Simulation summary

Hf₃ZrAl₂ [#164], at the lattice parameters of Hf₃NbAl₂ by DFT (PBEsol) => D(E) averaged from about 0.2 eV below to about 0.2 eV above E_F 0.884 states/eV per atom, intraband plasma frequency ω_p (isotropic average) 4.140 eV, ω_p (basal plane) 3.783 eV, Drude ħω_p (c-axis component) 4.774 eV, orientation-averaged ρλ product 11.22 10⁻¹⁶ Ω m², ρλ perpendicular to the c-axis 13.10 10⁻¹⁶ Ω m²
Ta₂CN [#156], -1% isotropic strain within the (0001) plane by optPBE-vdW => D(E) averaged from about 0.2 eV below to about 0.2 eV above E_F 0.607 states/eV per atom, mean carrier speed at the Fermi energy 3.420 10⁵ m/s, E(ε) − E(0) 2.351 meV per atom, average in-plane stress (σ_xx + σ_yy)/2 (tensile > 0) -2.654 GPa
CaCdSn [P63mc] by WC => D(E) averaged from about 0.2 eV below to about 0.2 eV above E_F 0.121 states/eV per atom
Ti₃Pt₂Au [#123], at the lattice parameters of Sc₃Pt₂Au by r2SCAN meta-GGA => D(E) averaged from about 0.2 eV below to about 0.2 eV above E_F 1.110 states/eV per atom, spin polarisation near the Fermi level 42.51 %, highest spin moment of any atom 1.103 Bohr magnetons
Cu₃Si [#194] by r²SCAN+rVV10 => D(E) averaged from about 0.2 eV below to about 0.2 eV above E_F 0.248 states/eV per atom, ΔE relative to I4/mmm -11.86 meV per atom
MgTiZnPt [F-43m] by OFR2 => D(E) averaged from about 0.2 eV below to about 0.2 eV above E_F 0.486 states/eV per atom, mean carrier speed at the Fermi energy 3.027 10⁵ m/s
FeB-type MnB [Pnma], +2% biaxial strain in the (100) plane, other dimensions held by r2SCAN meta-GGA => D(E) averaged from about 0.2 eV below to about 0.2 eV above E_F 0.230 states/eV per atom, spin polarisation near the Fermi level -24.38 %, highest spin moment of any atom 2.278 Bohr magnetons, E(ε) − E(0) 13.64 meV per atom, average in-plane stress (σ_xx + σ_yy)/2 (tensile > 0) 12.46 GPa
1T-VSe₂ by rVV10 => D(E) averaged from about 0.2 eV below to about 0.2 eV above E_F 0.537 states/eV per atom, mean carrier speed at the Fermi energy 2.814 10⁵ m/s, spin polarisation near the Fermi level 7.11 %, highest spin moment of any atom 0.833 Bohr magnetons
TiFeCoSi [F-43m], +0.75% biaxial strain in the (001) plane by DFT-LDA => D(E) averaged from about 0.2 eV below to about 0.2 eV above E_F 0.669 states/eV per atom, mean carrier speed at the Fermi energy 1.857 10⁵ m/s
Hf6NiGe2 [P-62m], +1% uniaxial strain along [0001] by HSE06 hybrid DFT => D(E) averaged from about 0.2 eV below to about 0.2 eV above E_F 0.603 states/eV per atom
WPt3Cu2 [P4/mmm] by r2SCAN meta-GGA => D(E) averaged from about 0.2 eV below to about 0.2 eV above E_F 0.538 states/eV per atom, intraband plasma frequency ω_p (isotropic average) 5.490 eV, ω_p (basal plane) 5.882 eV, Drude ħω_p (c-axis component) 4.607 eV, orientation-averaged ρλ product 9.470 10⁻¹⁶ Ω m², ρλ perpendicular to the c-axis 8.073 10⁻¹⁶ Ω m²
BaNiSn₂Ge [#107] by DFT (PBEsol) => D(E) averaged from about 0.2 eV below to about 0.2 eV above E_F 0.340 states/eV per atom, G_VRH 41.74 GPa, Young's modulus E in the Hill approximation 104.3 GPa, elastic constant C11 122.7 GPa, elastic constant C12 41.06 GPa, elastic constant C13 44.17 GPa
YMgAl [#74] by HISS => D(E) averaged from about 0.2 eV below to about 0.2 eV above E_F 0.506 states/eV per atom
Ga3Al2N2As3 [R3m], on the lattice of Ga3Al2N2P3 by AM05 => D(E) averaged from about 0.2 eV below to about 0.2 eV above E_F 0.093 states/eV per atom
HfRu₂B₂ [#139], under 12 GPa by HISS+SOC => D(E) averaged from about 0.2 eV below to about 0.2 eV above E_F 0.300 states/eV per atom
Au2AgZn [R-3m] by HSE06 hybrid DFT => D(E) averaged from about 0.2 eV below to about 0.2 eV above E_F 0.211 states/eV per atom, mean carrier speed at the Fermi energy 13.93 10⁵ m/s
AgCuIn [#107] by r²SCAN+SOC => D(E) averaged from about 0.2 eV below to about 0.2 eV above E_F 0.233 states/eV per atom, mean carrier speed at the Fermi energy 12.59 10⁵ m/s
PdMnO₂ [#166] by r2SCAN meta-GGA => D(E) averaged from about 0.2 eV below to about 0.2 eV above E_F 0.497 states/eV per atom, mean carrier speed at the Fermi energy 2.987 10⁵ m/s, spin polarisation near the Fermi level 39.90 %, highest spin moment of any atom 3.475 Bohr magnetons
FeRhSi2 [P4/mmm], on the lattice of FeCoSi2 by r2SCAN meta-GGA => D(E) averaged from about 0.2 eV below to about 0.2 eV above E_F 0.335 states/eV per atom, mean carrier speed at the Fermi energy 4.701 10⁵ m/s, spin polarisation near the Fermi level 75.04 %, highest spin moment of any atom 1.053 Bohr magnetons
SrCaPt₃Zn [#160], under 15 GPa by revTPSS => D(E) averaged from about 0.2 eV below to about 0.2 eV above E_F 0.256 states/eV per atom
Zr₂Fe₂Al [#71], uniaxial [100] strain of -3% by HSE06 hybrid DFT => D(E) averaged from about 0.2 eV below to about 0.2 eV above E_F 0.446 states/eV per atom, E(ε) − E(0) 7.304 meV per atom, applied uniaxial stress (σ > 0 for tension) -4.802 GPa
KCsAl₂Si₂ [#99] by DFT-LDA => D(E) averaged from about 0.2 eV below to about 0.2 eV above E_F 0.121 states/eV per atom
Sr3In2SnGe [Imm2], on the lattice of Sr3Al2SnGe by r2SCAN meta-GGA => D(E) averaged from about 0.2 eV below to about 0.2 eV above E_F 0.267 states/eV per atom
HfTaCu [#123] by DFT-LDA => D(E) averaged from about 0.2 eV below to about 0.2 eV above E_F 0.996 states/eV per atom
MoSi2-type Ti₂Pd [#139] by HSE03 => D(E) averaged from about 0.2 eV below to about 0.2 eV above E_F 0.506 states/eV per atom, mean carrier speed at the Fermi energy 5.190 10⁵ m/s
LiPr₂Se₃H [#71] by DFT (PBEsol) (remark: doubtful) => D(E) averaged from about 0.2 eV below to about 0.2 eV above E_F 2.395 states/eV per atom
Y₂Ni₂Ga [#71], -0.75% isotropic strain within the (001) plane by DFT (PBEsol) => D(E) averaged from about 0.2 eV below to about 0.2 eV above E_F 0.735 states/eV per atom, E(ε) − E(0) 0.988 meV per atom, average in-plane stress (σ_xx + σ_yy)/2 (tensile > 0) -1.174 GPa
Sc₂CuIn [#123] by SG4 => D(E) averaged from about 0.2 eV below to about 0.2 eV above E_F 0.822 states/eV per atom, mean carrier speed at the Fermi energy 3.031 10⁵ m/s, G_VRH 43.12 GPa, Young's modulus E in the Hill approximation 110.4 GPa, elastic constant C11 123.0 GPa, elastic constant C12 58.89 GPa
Y₂AuGe [#38] by r²SCAN+rVV10 => D(E) averaged from about 0.2 eV below to about 0.2 eV above E_F 0.358 states/eV per atom, mean carrier speed at the Fermi energy 4.084 10⁵ m/s
TiHfTaGe₆ [#3], under 3 GPa by HSE06 hybrid DFT => D(E) averaged from about 0.2 eV below to about 0.2 eV above E_F 0.234 states/eV per atom
Ti₂Ru [#164] by PBEsol+SOC => D(E) averaged from about 0.2 eV below to about 0.2 eV above E_F 1.001 states/eV per atom, highest spin moment of any atom 0.792 Bohr magnetons, largest orbital moment magnitude on any atom 0.019 Bohr magnetons
LuNiZn4 [P-6m2] by SCAN => D(E) averaged from about 0.2 eV below to about 0.2 eV above E_F 0.462 states/eV per atom